Computed values

1. hexagonal Mg₃Pt₃Al₂ intermetallic (P6₃/mcm, No. 193): DFT (r2SCAN) (remark: metallic, and in good metals electrons carry most of the heat) B/G 3.64, longitudinal speed of sound 4.25 km/s, vt 1.91 km/s, Debye sound velocity vD 2.15 km/s, Debye temperature 251 K, minimum lattice thermal conductivity 0.69 W/(m·K)
2. Pd4Pt2Au3 (C2/m): DFT (r2SCAN) (remark: metallic, and in good metals electrons carry most of the heat) B/G 4.18, longitudinal speed of sound 3.92 km/s, vt 1.67 km/s, Debye sound velocity vD 1.89 km/s, Debye temperature 224 K, minimum lattice thermal conductivity 0.64 W/(m·K)
3. orthorhombic AgBiSnSe₄ (silver bismuth tin selenide) (Imma, No. 74): r²SCAN+rVV10 B/G 4.47, longitudinal speed of sound 3.34 km/s, vt 1.39 km/s, Debye sound velocity vD 1.57 km/s, Debye temperature 155 K, minimum lattice thermal conductivity 0.37 W/(m·K)
4. monoclinic ZrSeS₂ (P2₁/m, No. 11): r²SCAN+rVV10 B/G 1.63, longitudinal speed of sound 4.05 km/s, vt 2.35 km/s, Debye sound velocity vD 2.61 km/s, Debye temperature 276 K, minimum lattice thermal conductivity 0.61 W/(m·K)